DFT results

At the PBEsol on HSE06 geometries level, Mg on Ga's site next to Zn on Ga's site in zinc-blende GaP [F-43m] (charge -1, spin 1/2, about Cs symmetry, nucleus: P with 2 Ga at 2.32 Å, 1 Zn at 2.36 Å and 1 Mg at 2.52 Å, with the most spin) (remark: probably depends on the cell's size; the isotropic part lacks core polarization; in a test radical the isotropic part was over 25% off the all-electron value) shows an isotropic ³¹P hyperfine coupling a of 42.1 MHz and an axial ³¹P hyperfine coupling b (A∥ = a + 2b) of 68.8 MHz.